* Ti2WSi2 (space group P4/mbm): DFT (r2SCAN) interband ε_2 at 3 eV 18, interband ε_2 at 5 eV 8.4
* Ca2SbSe (space group C2/m): r²SCAN+rVV10 interband ε_2 at 3 eV 3.4, interband ε_2 at 5 eV 6.7
* tetragonal CoMnGe (space group P4/nmm): DFT (r2SCAN) interband ε_2 at 3 eV 14, interband ε_2 at 5 eV 7.5
* WRh5Ga4 (space group P4/mmm): DFT (r2SCAN) interband ε_2 at 3 eV 16, interband ε_2 at 5 eV 8.2
* Sr2Rh6As5 (space group I4/mmm): DFT (r2SCAN) interband ε_2 at 3 eV 11, interband ε_2 at 5 eV 8.5
* orthorhombic AlRhY (space group Pnma): DFT (r2SCAN) interband ε_2 at 3 eV 14, interband ε_2 at 5 eV 6.5
* tetragonal Ru2YLaSi2 (space group P4mm): DFT (r2SCAN) interband ε_2 at 0.5 eV 47, interband ε_2 at 0.75 eV 25, interband ε_2 at 1 eV 21, interband ε_2 at 1.25 eV 21, interband ε_2 at 1.5 eV 16, interband ε_2 at 2 eV 16
* HoBi (space group Fm-3m): r²SCAN+rVV10 interband ε_2 at 3 eV 13, interband ε_2 at 5 eV 9.9
* monoclinic CoCuS4 (space group P2/m): DFT (r2SCAN) interband ε_2 at 0.5 eV 25, interband ε_2 at 0.75 eV 18, interband ε_2 at 1 eV 13, interband ε_2 at 1.25 eV 8.9, interband ε_2 at 1.5 eV 4.9, interband ε_2 at 2 eV 4.2
* hexagonal Sn2GaPd6 (space group P-62m): DFT (r2SCAN) interband ε_2 at 3 eV 9.0, interband ε_2 at 5 eV 7.0
* RhPt5Cu2 (space group Pbam): DFT (r2SCAN) interband ε_2 at 0.5 eV 144, interband ε_2 at 0.75 eV 101, interband ε_2 at 1 eV 74, interband ε_2 at 1.25 eV 42, interband ε_2 at 1.5 eV 30, interband ε_2 at 2 eV 22
* orthorhombic Ga2Cu3Ba (space group Cmcm): DFT (r2SCAN) interband ε_2 at 0.5 eV 84, interband ε_2 at 0.75 eV 48, interband ε_2 at 1 eV 36, interband ε_2 at 1.25 eV 28, interband ε_2 at 1.5 eV 23, interband ε_2 at 2 eV 17
* hexagonal Ni6YP4 (space group P-6m2): DFT (r2SCAN) interband ε_2 at 0.5 eV 89, interband ε_2 at 0.75 eV 53, interband ε_2 at 1 eV 32, interband ε_2 at 1.25 eV 22, interband ε_2 at 1.5 eV 15, interband ε_2 at 2 eV 13
* BaNi2Ir (space group R3m): DFT (r2SCAN) interband ε_2 at 0.5 eV 64, interband ε_2 at 0.75 eV 47, interband ε_2 at 1 eV 41, interband ε_2 at 1.25 eV 38, interband ε_2 at 1.5 eV 28, interband ε_2 at 2 eV 15
* tetragonal Ga2Rh2CaB (space group P4/mmm): DFT (r2SCAN) interband ε_2 at 0.5 eV 25, interband ε_2 at 0.75 eV 34, interband ε_2 at 1 eV 37, interband ε_2 at 1.25 eV 22, interband ε_2 at 1.5 eV 21, interband ε_2 at 2 eV 10
* tetragonal GaIrRhNb (space group I-4m2): DFT (r2SCAN) interband ε_2 at 3 eV 28, interband ε_2 at 5 eV 13
* SrLa3Ru (space group Cmmm): DFT (r2SCAN) interband ε_2 at 0.5 eV 60, interband ε_2 at 0.75 eV 39, interband ε_2 at 1 eV 31, interband ε_2 at 1.25 eV 26, interband ε_2 at 1.5 eV 20, interband ε_2 at 2 eV 17
* YSc3Ni8 (space group P3m1): DFT (r2SCAN) interband ε_2 at 3 eV 13, interband ε_2 at 5 eV 7.8
* cubic CuBaGe (space group P213): DFT (r2SCAN) interband ε_2 at 3 eV 11, interband ε_2 at 5 eV 6.0
* orthorhombic RuLa3Ca (space group Pmmm): DFT (r2SCAN) interband ε_2 at 3 eV 11, interband ε_2 at 5 eV 3.7
* orthorhombic PdSb2 (space group Pnnm): DFT (r2SCAN) interband ε_2 at 3 eV 16, interband ε_2 at 5 eV 5.0
* tetragonal Pd7MgSb2As2 (space group I4/mmm): DFT (r2SCAN) interband ε_2 at 3 eV 8.9, interband ε_2 at 5 eV 4.2
* tetragonal Mo3W2Sc (space group P4/mmm): DFT (r2SCAN) interband ε_2 at 3 eV 18, interband ε_2 at 5 eV 17
* BiRhTe (space group P21/c): DFT (r2SCAN) interband ε_2 at 3 eV 19, interband ε_2 at 5 eV 6.9